compound  system  theory  remark  N vibrational frequency (frozen host, lowest of three modes) [cm^-1]  rigid-host ν_vib(N) for the middle of the three modes [cm^-1]  vibrational frequency ν_max of N (highest of 3 modes, fixed host) [cm^-1]
additional N atom in a-Mo2C  in one cell, at the highest saddle of the easiest endless path, with nearby atoms Mo 1.92, Mo 1.99, Mo 2.08, Mo 2.15 Å away  r2SCAN  a learned potential made the glass; no mode is imaginary here, as the unstable one also moves the host  138  573  789